Calculations on P8VW3 (Cm) with DFT (r2SCAN) yield a states at the Fermi level of 0.25 per eV per atom.

Calculations on CaY2Zn (P4/mmm) with DFT (r2SCAN) yield a states at the Fermi level of 0.53 per eV per atom.

Calculations on Ag8Ca3Ga3 (Immm) with DFT (r2SCAN) yield a states at the Fermi level of 0.45 per eV per atom.

With DFT (r2SCAN), we obtain for La2Pt4ZnAl3 (P-4m2) a states at the Fermi level of 0.74 per eV per atom.

With DFT (r2SCAN), we obtain for C2STe3Y6 (C2/m) a states at the Fermi level of 0.34 per eV per atom.

With DFT (r2SCAN), we obtain for Ag16InSr2 (R3m) a states at the Fermi level of 0.35 per eV per atom.

With DFT (r2SCAN), we obtain for C3Cr4Ge3Mo2 (C2/c) a states at the Fermi level of 0.56 per eV per atom.

Calculations on In2SbTe (P4/mmm) with r2SCAN+rVV10 yield a states at the Fermi level of 0.30 per eV per atom.

Calculations on AsSb3Te4Y8 (R-3m) with r2SCAN+rVV10 yield a states at the Fermi level of 0.41 per eV per atom.

With DFT (r2SCAN), we obtain for ordered RuSn0.5Si0.5 (P4/mmm) a states at the Fermi level of 0.28 per eV per atom.

Calculations on Cu8Sn (I4/mmm) with DFT (r2SCAN) yield a states at the Fermi level of 0.29 per eV per atom.

With DFT (r2SCAN), we obtain for Ca2Ga5Zn3 (P-4m2) a states at the Fermi level of 0.30 per eV per atom.

Calculations on GaLa4Zn2 (R-3m) with DFT (r2SCAN) yield a states at the Fermi level of 0.89 per eV per atom.

With DFT (r2SCAN), we obtain for Ga4Rh5V (Cmmm) a states at the Fermi level of 0.42 per eV per atom.

With DFT (r2SCAN), we obtain for Sr3Au2Si4 (C2/m) a states at the Fermi level of 0.39 per eV per atom.

With DFT (r2SCAN), we obtain for Y3AgGa2 (P-3m1) a states at the Fermi level of 0.54 per eV per atom.

With DFT (r2SCAN), we obtain for CoRhSi2Y (I-4m2) a states at the Fermi level of 0.45 per eV per atom.

Calculations on SrIr2In3 (Cmcm) with DFT (r2SCAN) yield a states at the Fermi level of 0.45 per eV per atom.

Calculations on Pt8Ru (I4/mmm) with DFT (r2SCAN) yield a states at the Fermi level of 0.92 per eV per atom.

Calculations on As4Ni3PdTiZr2 (Pm) with DFT (r2SCAN) yield a states at the Fermi level of 0.20 per eV per atom.

With DFT (r2SCAN), we obtain for NbV4Fe5 (P4/mmm) a states at the Fermi level of 0.77 per eV per atom.

Calculations on N4TaZr3 (R-3m) with DFT (r2SCAN) yield a states at the Fermi level of 0.34 per eV per atom.

Calculations on Au11NiSr (C2/m) with DFT (r2SCAN) yield a states at the Fermi level of 0.32 per eV per atom.

Calculations on CuIn4La5 (P4/mmm) with DFT (r2SCAN) yield a states at the Fermi level of 0.77 per eV per atom.